DFT results

compound, space group, case, functional, remark, result, lab value
TiIrGe, "Pnma, No. 62", "neutral hydrogen interstitial defect, pure-element reservoirs, 24-atom supercell", HSE06, doubtful: it includes the strain energy of another functional's geometry, defect formation energy 0.24 eV, -
Sr₂Pt₆BSb, "R3̄m, No. 166", "substitutional aluminum on the boron site, 1/4 substitution", r2SCAN, -, electronic density of states near the Fermi level (within about 0.4 eV) 0.410 states/eV per atom, -
Pb₈S₄Se₃Te, "P1̄, No. 2", "neutral tellurium-on-lead antisite defect (site 1 of 4), calculated in a cell of 32 atoms", HSE06, -, mean radial shift ⟨Δr⟩ of the defect's first neighbours (negative if inward) 0.033 Å; max. displacement of host atoms 0.472 Å, -
Ga₂AlSb₃, "Pmm2, No. 25", "substitutional cadmium on the gallium site (site 2 of 3), 1/8 substitution", PBEsol, -, theoretical E_LUMO − E_HOMO 0.000 eV, -
Sc3VRu4, P4/mmm, "Nb substituting for Sc (14-fold site), 1 in 12", r²SCAN+SOC, doubtful: it includes the strain energy of another functional's geometry, ΔE_sub -0.16 eV, -
Ag2ZnIn, I4/mmm, "Cu substituting for Ag, 1 in 16", PBEsol, -, electronic density of states near the Fermi level (within about 0.4 eV) 0.278 states/eV per atom, -
stibnite antimony sulfide, "Pnma, No. 62", "substitutional arsenic on the antimony site (3-fold site), 1/16 substitution", LDA, -, theoretical widest band gap in the vicinity of the Fermi level 1.100 eV; theoretical E_LUMO − E_HOMO 1.100 eV, "undoped Sb2S3 (orthorhombic, Pnma): band gap 1.7 eV (300 K)"
Hf₃GaC, "Cmcm, No. 63", "neutral hafnium-on-gallium antisite defect, pure-element reservoirs, 30-atom supercell", PBEsol, -, defect formation energy 2.55 eV, -
Mg₄AgGa₅, "P4/mmm, No. 123", -, PBEsol, -, K0 54 GPa, -
SrCdAsI, "R3̄m, No. 166", "2D sheet, 1-layer", rVV10, -, conduction-band effective mass 0.08 m_e, -
MnAu₂Al, "P6₃/mmc, No. 194", "neutral aluminum-on-manganese antisite defect, calculated in a cell of 32 atoms", r²SCAN+rVV10, -, electronic density of states near the Fermi level (within about 0.4 eV) 0.256 states/eV per atom; DOS spin polarization near EF -4.56 %; total magnetization of the cell 31.41 Bohr magnetons; highest spin magnetic moment among all atomic sites 4.423 Bohr magnetons, -
Y₂Pd₃RhGe₄, "C222, No. 21", "substitutional nickel on the palladium site (4-fold site), 1/9 substitution", HSE06, -, ΔE_sub 0.60 eV, -